First-principles data

crystal  space group  system  theory  remark  result  expt.
Pb7Sn3  C2/m  (001)-plane biaxial strain: -2%  DFT-r2SCAN  without LO-TO splitting  top zone-centre optical mode 77 cm⁻¹  -
Ni8N  Fm-3m  -  DFT-HSE06  -  near-Fermi-level density of states (DOS, window half-width ≈ 0.2 eV) 0.375 states/eV per atom; spin polarization near the Fermi level -59.18 %; max. atomic spin moment m_s 0.859 Bohr magnetons  -
wurtz-kesterite Ag2ZnSiS4  -  (010)-plane biaxial strain: +3%  DFT-r2SCAN  -  calculated band gap 2.05 eV  unstrained Ag2ZnSiS4 (Pc): optical gap = 3.28 eV
Nb2W2CN3  Pmm2  -  DFT-r2SCAN  -  λ 0.729; electron mean free path at 300 K 3.425 nm  -
Cr2InB2  Cmmm  -  DFT-r2SCAN  -  lattice parameter along the a axis 2.924 Å; unit cell dimension b 12.45 Å; lattice constant c 2.939 Å; calculated density 7.463 g cm⁻³; mean nearest-neighbour distance 2.088 Å; mean bond length at the In site for 2-fold coordination 2.634 Å  -
ZrRhNiZn  F-43m  -  MACE-MPA-0 (machine-learned potential)  without LO-TO splitting  top zone-centre optical mode 198 cm⁻¹  -
YNi2GeP  I4mm  on the lattice of YRu2GeP  DFT-PBEsol  -  (ρλ)_c 9.651 10⁻¹⁶ Ω m²  -
HgYOSe  C2  -  TM  doubtful  calculated lowest direct band-gap energy E_dir 1.824 eV  -